{"compound": "monoclinic ZrO₂", "system": "Al atom occupying a Zr lattice site adjacent to a Cl atom occupying an O lattice site (Al_Zr–Cl_O), ground-state structure at each charge state q", "method": "DD-r2SCAN", "remark": "not checked against measurements", "relaxation volume (charge 0) [Å³]": 5.6, "slope of the formation energy with tensile biaxial strain in the (001) plane (charge 0) [meV/%]": 40, "slope of the formation energy with tensile strain under uniaxial stress along [100] (charge 0) [meV/%]": -26}
{"compound": "polar orthorhombic (Pca21) HfO₂ with N on 3.12% of the anion sites and compensating vacancies on 1.56% of the O sites", "system": "lattice-matched to the (111) plane of the polar phase at -2% biaxial strain, in its own lowest-energy orientation, Hf₃₂O₆₁N₂ supercell", "method": "HSE06 on r2SCAN+rVV10 geometries", "remark": "not checked against measurements", "highest filled level relative to the polar Pca21 film's (aligned at the anions) [eV]": 0.02, "lowest empty level relative to the polar Pca21 film's (aligned at the anions) [eV]": 0.00}
{"compound": "hydroxylated (101) face of α-cristobalite SiO₂ with 4.9 OH nm⁻² present as single silanols", "system": "band of the symmetric C-H stretch of CH3 bonded to N (2 modes per cell) at the reacting site after the step O-HfCl3* + Me2NNH2 → O-HfCl2(NHNMe2)* + HCl (earlier: HfCl4 binds at O-H and loses Cl as HCl), 1.6 nm² per periodic cell", "method": "rev-vdW-DF2", "remark": "not checked against measurements; the product may have lower forms", "infrared intensity (per cell, field normal to the surface) [km/mol]": 32}
{"compound": "zinc-blende SiGe", "space_group": "F4̄3m, cubic", "system": "P atom occupying a Ge lattice site adjacent to a Sb atom occupying a Si lattice site (P_Ge–Sb_Si), an ordered alloy, charge +1, spin 1/2, about C3v symmetry, nucleus: Si with 4 Ge at 2.40 Å, 5.83 Å from the atom with the most spin, mean of 3 alike", "method": "hybrid DFT (HSE06)", "remark": "the isotropic part lacks core polarization", "principal ²⁹Si hyperfine value (smallest in size) [MHz]": -22.1, "principal ²⁹Si hyperfine value (middle in size) [MHz]": -22.5, "principal ²⁹Si hyperfine value (largest in size) [MHz]": -25.6}
{"compound": "Ir(100) slab with a CN adsorbate layer", "system": "slab cell with a surface area of 1.19 nm²", "method": "RPBE//rev-vdW-DF2", "mean formation energy per adsorbate (10.1 per nm², against CH4(g), NH3(g) and H2(g)) [eV]": 3.08, "mean formation energy per adsorbate (11.8 per nm², against CH4(g), NH3(g) and H2(g)) [eV]": 3.40, "mean formation energy per adsorbate (13.4 per nm², against CH4(g), NH3(g) and H2(g)) [eV]": 3.62}
{"compound": "rock-salt MgO with 2 Zr for Mg and 2 Mg vacancies in 16 formula units", "system": "lowest arrangement found, stress-free, space group C2/m, pseudocubic axes a ≤ b ≤ c, single domain at 0 K and fixed strain", "method": "DFT-PBEsol", "remark": "not checked against measurements; r2SCAN+rVV10 misses the rise in permittivity seen in real (Be,Mg)O films", "permittivity between fields of ±1 MV/cm (along c)": 14.7, "polarization induced by 1 MV/cm (along c) [μC/cm²]": 1.22, "energy density stored at 1 MV/cm (along c) [J/cm³]": 0.61}
{"compound": "reaction Ni(dmap)2* → Ni(dmap)* + dmap* on Al/Ni-terminated NiAl(110) precovered with 1.2 dmap per nm²", "system": "1.64 nm² cell, dmap: 1-dimethylamino-2-propoxide", "method": "harmonic transition-state theory on optB88-vdW//rev-vdW-DF2", "remark": "the same calculation in rev-vdW-DF2 missed its lab check on clean surfaces' barriers; the layer has a lower arrangement that the search missed; the search may have missed a lower arrangement of the layer; any barrier to entering the layer is left out; may be too fast, as any rise to the separated fragments isn't counted; DFT didn't follow the whole path", "log10 of the reaction probability per collision from the gas (300 °C, if the layer doesn't block it)": 0.0}
{"compound": "bare Cu(111)", "system": "one impact of a neutral 50 eV Ar atom, incident at 75° from the normal, on a line that passes 1.68 Å from Cu at the top and 0.98 Å from Cu at the top, slab at 0 K", "method": "r2SCAN molecular dynamics", "remark": "one trajectory, not a mean", "greatest depth of the Ar (below the host's highest atom, negative above it) [Å]": -1.64, "closest approach of the projectile to any Cu atom [Å]": 1.72, "greatest recoil energy of any of the slab's Cu atoms [eV]": 1.15}
{"compound": "shorted FeCAP made of (001)-oriented Pca21 Hf₀.₅Zr₀.₅O₂ and (111)-oriented, titanium-terminated TiN electrodes", "system": "8 cation planes thick, ordered alloy, rock-salt TiN strained to fit the film, abrupt single-domain model, polarization counted from cubic fluorite, with 1/2 O added and 1/2 H added for each outermost cation at its top interface, polarized toward the top interface", "method": "TASK on r2SCAN+rVV10 geometries", "remark": "not checked against measurements", "out-of-plane electric field in the film (negative if it opposes the polarization) [MV/cm]": -0.2}
{"compound": "alpha-Al2O3", "space_group": "R-3c", "system": "K on Al's site", "method": "hybrid DFT (HSE06)", "remark": "a further charge may be stable", "highest stable charge [e]": 2, "lowest stable charge [e]": -2}
{"compound": "interstitial B at the coincidence interface of B20 CoSi(001) with Ru(0001)", "system": "A = 0.96 nm² per solute, coincidence lattice of 5:15 surface meshes, azimuthal rotation 11.6°, Ru strained by 2.5% and -1.4%", "method": "RPBE", "remark": "the same calculation in r2SCAN missed its lab check; an idealized interface, with no sites tried inside the Ru; the interface was relaxed in a higher electronic state; the host has moments that may be an artifact; the conductor would break within itself first", "Rice-Wang change in the work of separation per solute atom (negative if embrittling) (solute on the CoSi fracture surface) [eV]": 0.81}
{"compound": "4H-SiC", "space_group": "P63mc", "system": "Au on Si's site, 4H polytype, charge 0, spin 3/2, on the hexagonal site of Si, about C3v symmetry, nucleus: Au with 4 C at 2.12 to 2.13 Å, part of the defect and with the most spin", "method": "DD-PBE0 on HSE06 geometries", "remark": "transition-metal guests' couplings missed their lab check; the orbital term is left out, and may be large", "isotropic ¹⁹⁷Au hyperfine coupling a [MHz]": -63.1, "axial ¹⁹⁷Au hyperfine coupling b (A∥ = a + 2b) [MHz]": -0.13}
{"compound": "amorphous In-Ga-Zn-O (In:Ga:Zn = 2:1:2)", "system": "O atom (bonded to 1 In, 1 Ga and 1 Zn at 1.84 to 2.17 Å), defect-free, melt-quenched sample 6", "method": "HSE06 on r2SCAN geometries", "remark": "such values missed their lab check; a learned potential made the glass", "quadrupole coupling C_Q of ¹⁷O [MHz]": 4.88}
{"compound": "Zn₄SeS₃", "space_group": "P4̄3m, cubic", "system": "P atom occupying a S lattice site (P_S), alloy with ordered site occupancies", "method": "DFT (r2SCAN)", "remark": "this charge state isn't settled", "Bader charge of the P atom (defect charge +1) [e]": -0.57}
{"compound": "rock-salt MgO", "system": "Li atom occupying a Mg lattice site adjacent to a N atom occupying an O lattice site (Li_Mg–N_O), charge +1, spin 1/2, about C1 symmetry, nucleus: O with 5 Mg at 2.02 to 2.07 Å and 1 Li at 2.30 Å, 2.73 Å from the atom with the most spin", "method": "PBEsol on HSE06 geometries", "remark": "this charge is never the stable one", "isotropic ¹⁷O hyperfine coupling a [MHz]": -2.80, "axial ¹⁷O hyperfine coupling b (A∥ = a + 2b) [MHz]": -6.13, "quadrupole coupling eQVzz/h of ¹⁷O [MHz]": 1.05, "net spin on the atom (in its Voronoi cell) [electrons]": 0.037}
{"compound": "ZrB₂", "space_group": "P6/mmm, hexagonal", "system": "cleavage fracture on (101̄0) planes, AlB₂ prototype, cleavage through the 0.91 Å interlayer gap, complementary B and Zr terminations", "method": "DFT (r2SCAN)", "remark": "r2SCAN probably overstates the clean faces' magnetism", "rigid separation energy (at a rigid opening of 1.4 Å) [J/m²]": 5.803, "rigid separation energy (at a rigid opening of 1.9 Å) [J/m²]": 6.934, "rigid separation energy (at a rigid opening of 2.6 Å) [J/m²]": 7.950, "rigid separation energy (at a rigid opening of 3.6 Å) [J/m²]": 8.676, "rigid separation energy (rigidly separated, far apart) [J/m²]": 9.042}